Computed values

compound & space group & system & functional & remark & result \\
\hline
Al$_{4}$AsP$_{3}$S$_{8}$Se$_{8}$ & C2 & - & DFT-PBEsol & doubtful & m$_{h}$* (harmonic average over directions) 0.784 m_0 \\
Mg2PN3 & Cmc21 & -2.4% biaxial strain in the (100) plane & DFT (r2SCAN) & - & m$_{h}$* (harmonic average over directions) 1.135 m_0; energy relative to the unstrained structure 12.04 meV atom⁻¹; mean biaxial stress (tension positive) -7.238 GPa \\